First-principles data

amorphous InGaZnO4 of low density (5.24 g/cm³), Ga atom (bonded to 4 O; 3.85 Å from the defect) at an O vacancy holding one H (charge +1; as H on metal; the missing O was bonded to 2 Ga and 2 Zn; nearest metals Ga at 1.8 Å, Ga at 1.9 Å, Zn at 2.6 Å, Zn at 3.3 Å and Zn at 3.6 Å) by HSE06 on r2SCAN geometries (remark: such values missed their lab check; a learned potential made the glass) => C_Q(⁷¹Ga) 17.0 MHz